Calculated properties

crystal	case	method	remark	log10 of the molecular desorption rate constant in s⁻¹ at 450 °C
amorphous SiO2 with 4.1 OH per nm², carrying the product of O-H* + RuCpEt(CO)2 → O-Ru(C5H5)(CO)2* + C2H6	H2 adsorbed, supercell area of 1.45 nm²	transition-state theory on ωB97M-V//r2SCAN+rVV10	not checked against measurements; one patch of a glass that a learned potential made; the precursor's own reaction is doubtful; the slab has a lower form	13.1